Computed values

crystal  system  functional  remark  d(Na–O) between the attacked and leaving atoms [Å]  Na(attacked)–O(molecule) distance [Å]  interatomic distance between the reacting molecule's O and the migrating H [Å]  O(leaving)–H(transferred) distance [Å]
amorphous Na2Si2O5  reaction Na-O + H2O → Na-OH + H-O of one molecule with one Na-O bond, at one 2.48 Å bond picked for a low transition state, with the attacked Na bonded to 4 O, and the leaving O to 1 Si and 3 Na at angles of 96°, 120° and 121° to the bond, in the product  r2SCAN+rVV10  a learned potential made the glass; other bonds change too  3.06  2.30  2.91  0.97